TaMo4VC3 in P3m1, No. 156; DFT (r2SCAN); density of states within about 0.2 eV of the Fermi level 0.382 states/eV per atom
Nb2MoAu2 in I4/mmm, No. 139; DFT (r2SCAN); resistivity times mean free path, ρλ (along c) 13.11 10⁻¹⁶ Ω m²
SrAuCuGe2 in I-4m2; rMS-RPBEl; volume 20.2 Å³ per atom
Zr2HfN in Immm, on the lattice of Zr2TiN; DFT (PBEsol); electron-phonon coupling constant λ 0.423; electrons' mean free path at 300 K 4.735 nm